Computed values

Calculations on Ag2 Mg1 Sn1 Te4 (I-4, tetragonal) (+2.4% [100] uniaxial strain) with DFT-PBEsol yield a calculated band-gap energy of 0.17 eV.
With DFT-PBEsol, we obtain for scandium orthovanadate (ScVO₄) (P2/c, monoclinic) an enthalpy of formation of -2.93 eV per atom.
Calculations on Ga1 Hf3 Rh6 Zn2 (Immm, orthorhombic) (under 15 GPa) with TM yield an electronic density of states near the Fermi level (within about 0.4 eV) of 0.405 states/eV per atom.
With rVV10, we obtain for Mo3SSe4Te (Cm) a V/N of 21.8 A^3/atom.
Calculations on Br2 Cs2 I4 Mn1 Sr1 (I4/mmm, tetragonal) with r2SCAN+rVV10 yield an enthalpy of formation of -1.90 eV per atom.
Calculations on In2 Li1 Sb1 Te2 (I-4m2, tetragonal) (biaxial ε_∥ = -1.5%, (110) plane) with PET-OMAD-S (machine-learned potential) yield a minimum optical phonon frequency ω_min at the Γ point (imaginary modes negative) of 34.37 cm-1.
Calculations on dizirconium silicide (Zr₂Si) (I4/mcm, tetragonal) with DFT (LDA) yield an electronic density of states near the Fermi level (within about 0.2 eV) of 0.517 states/eV per atom.
Calculations on C4 Ta1 Ti7 (R3m, rhombohedral) with optB88-vdW yield a V/N of 13.4 A^3/atom.
With DFT-r2SCAN, we obtain for ZnHg3Se4 (R3m) a density ρ of 7.349 g cm⁻³, a mean nearest-neighbour distance of 2.588 Å, a lattice parameter a of 4.270 Å, a c of 42.21 Å and an average distance from the Se site to its 4 nearest neighbors of 2.625 Å.
Calculations on Ag1 B1 C4 P4 (P-43m, cubic) with DFT-PBEsol yield an incompressibility of 34 GPa.
Calculations on Ba1 Cr1 O6 Sr1 Ta1 (F-43m, cubic) (under 8 GPa) with DFT-HSE06 (remark: not the ground state) yield a lattice parameter a of 7.856 Å, a density ρ of 7.588 g cm⁻³, a mean nearest-neighbour distance of 2.127 Å, a shortest O–neighbor distance in the first coordination shell of 1.964 Å, a distance from O to its farthest first-shell neighbor of 1.964 Å and a volumetric change of -3.976 %.
With vdW-DF, we obtain for F1 H2 K3 (I4/mmm, tetragonal) (remark: without LO-TO splitting) a top zone-centre optical mode of 742 cm-1.